DFT-PBEsol run on AlSc2N3 (#71), at 10 GPa finished: minimum optical phonon frequency ω_min at the Γ point (imaginary modes negative) = 193.8 cm-1, average lattice thermal conductivity at room temperature = 23.00 W m⁻¹ K⁻¹, isotropic average of the lattice thermal conductivity tensor at room temperature in the absence of isotopic disorder = 23.01 W m⁻¹ K⁻¹
rVV10 run on V2Se3Te (#187), same cell size and shape as Mo2Se3Te finished: minimum optical phonon frequency ω_min at the Γ point (imaginary modes negative) = 12.64 cm-1
DFT-r2SCAN run on Cs2HfF6 (P-3m1) finished: minimum optical phonon frequency ω_min at the Γ point (imaginary modes negative) = 56.48 cm-1, ⟨ε∞⟩ = 2.234, polarization-averaged long-wavelength refractive index = 1.494, Δn (ne − no) = -0.024
DFT (LDA) run on IrRbS2 (#166) finished: minimum optical phonon frequency ω_min at the Γ point (imaginary modes negative) = 88.54 cm-1
DFT-PBEsol run on KRb3Pt2H4 (P-4m2), -1.6% uniaxial strain along [100] finished: minimum optical phonon frequency ω_min at the Γ point (imaginary modes negative) = 30.34 cm-1, ⟨ε∞⟩ = 3.490, polarization-averaged long-wavelength refractive index = 1.868
DFT-r2SCAN run on PtTa3Hf2 (#166) finished: minimum optical phonon frequency ω_min at the Γ point (imaginary modes negative) = 82.89 cm-1
MACE-MPA-0 (machine-learned potential) run on SrGeO2 (Pmmn) (remark: doubtful: it relaxed to a cell whose proportions differ from the given one's by over 8%) finished: minimum optical phonon frequency ω_min at the Γ point (imaginary modes negative) = 51.41 cm-1
Stillinger-Weber (force field) run on Zn5Se2Te3 (#160) finished: minimum optical phonon frequency ω_min at the Γ point (imaginary modes negative) = 35.50 cm-1
PET-OMat-S (machine-learned potential) run on Au4Nb (#87), uniaxial [001] strain of -2.4%, laterally clamped finished: minimum optical phonon frequency ω_min at the Γ point (imaginary modes negative) = 75.46 cm-1
DFT-PBEsol run on K2NaI3 (#164) finished: minimum optical phonon frequency ω_min at the Γ point (imaginary modes negative) = 42.30 cm-1, ⟨ε∞⟩ = 3.119, polarization-averaged long-wavelength refractive index = 1.766, Δn (ne − no) = -0.001
DFT-r2SCAN run on cubic zinc sulfide, shear strain of +2.25% between the [110] and [001] directions finished: minimum optical phonon frequency ω_min at the Γ point (imaginary modes negative) = 270.7 cm-1, ⟨ε∞⟩ = 5.434, polarization-averaged long-wavelength refractive index = 2.331 [measured: unstrained ZnS (cubic, F-43m): electronic permittivity = 5.13; unstrained ZnS (zincblende, F-43m): refractive index = 2.25 (at 10600 nm)]
vdW-DF3-opt1 run on InLaF6 (#225), ε_biax = +2% in the (001) plane, all other strains zero finished: minimum optical phonon frequency ω_min at the Γ point (imaginary modes negative) = 46.81 cm-1
PET-MAD-S 1.6 (machine-learned potential) run on Sn3TiS6Se2 (#166) finished: minimum optical phonon frequency ω_min at the Γ point (imaginary modes negative) = 56.36 cm-1
MACE-MPA-0 (machine-learned potential) run on Ti4GaN2S (P-6m2) finished: minimum optical phonon frequency ω_min at the Γ point (imaginary modes negative) = 104.0 cm-1
DFT-PBEsol run on RbAg2PS4 (#121), same cell size and shape as Na2RbPS4 finished: minimum optical phonon frequency ω_min at the Γ point (imaginary modes negative) = -25.92 cm-1, ⟨ε∞⟩ = 5.872, polarization-averaged long-wavelength refractive index = 2.423, Δn (ne − no) = -0.197
DFT-PBEsol run on BiNaFr2H2F4 (#139) finished: minimum optical phonon frequency ω_min at the Γ point (imaginary modes negative) = 47.72 cm-1, ⟨ε∞⟩ = 3.331, polarization-averaged long-wavelength refractive index = 1.825, Δn (ne − no) = 0.188
optB88-vdW run on AlAsSiSe (#156), uniaxial strain ε = +2% along [11-20] finished: minimum optical phonon frequency ω_min at the Γ point (imaginary modes negative) = 66.92 cm-1
DFT-r2SCAN run on TiCsKRbOF5 (#44) finished: minimum optical phonon frequency ω_min at the Γ point (imaginary modes negative) = -70.00 cm-1
SevenNet-0 (machine-learned potential) run on Co2W (#227) finished: minimum optical phonon frequency ω_min at the Γ point (imaginary modes negative) = -96.44 cm-1
DFT-r2SCAN run on AlTiIrNb (#216) (remark: not the ground state) finished: minimum optical phonon frequency ω_min at the Γ point (imaginary modes negative) = 166.5 cm-1
HSE06+D3(BJ) run on GaIn5Se3S3 (#156), (0001) in-plane biaxial strain of +2.25% finished: minimum optical phonon frequency ω_min at the Γ point (imaginary modes negative) = 19.88 cm-1
DFT-PBEsol run on Bi4CdZnSr4 (#8) finished: minimum optical phonon frequency ω_min at the Γ point (imaginary modes negative) = 40.78 cm-1
BEEF-vdW run on PbZr3Sr4O12 (#229) finished: minimum optical phonon frequency ω_min at the Γ point (imaginary modes negative) = -165.2 cm-1
PET-OMat-S (machine-learned potential) run on CdAg2GeS2Te2 (#42) finished: minimum optical phonon frequency ω_min at the Γ point (imaginary modes negative) = 21.30 cm-1
DFT-PBEsol run on MoCd3N4 (#31) finished: minimum optical phonon frequency ω_min at the Γ point (imaginary modes negative) = 60.96 cm-1
DFT (LDA) run on NaAgF6 (R-3m), at 1.5 GPa finished: minimum optical phonon frequency ω_min at the Γ point (imaginary modes negative) = -88.38 cm-1
PET-MAD-S 1.6 (machine-learned potential) run on IrCu8 (I4/mmm), +0.75% uniaxial strain along [110] finished: minimum optical phonon frequency ω_min at the Γ point (imaginary modes negative) = 118.8 cm-1
DFT-PBEsol run on Cu2Pt (#12) finished: minimum optical phonon frequency ω_min at the Γ point (imaginary modes negative) = 90.29 cm-1
DFT-HSE06 run on ScInGe2O7 (#5) finished: minimum optical phonon frequency ω_min at the Γ point (imaginary modes negative) = 68.03 cm-1
DFT-r2SCAN run on TiSc2N (#71), same cell size and shape as Sc2ZrN finished: minimum optical phonon frequency ω_min at the Γ point (imaginary modes negative) = 153.0 cm-1
r2SCAN+D3(BJ)-ATM run on YScO3 (Imma) finished: minimum optical phonon frequency ω_min at the Γ point (imaginary modes negative) = -102.4 cm-1, ⟨ε∞⟩ = 4.348, polarization-averaged long-wavelength refractive index = 2.085
DFT-PBEsol run on scandium monogermanide (#63), (001) in-plane biaxial strain of +1.6% finished: minimum optical phonon frequency ω_min at the Γ point (imaginary modes negative) = 108.5 cm-1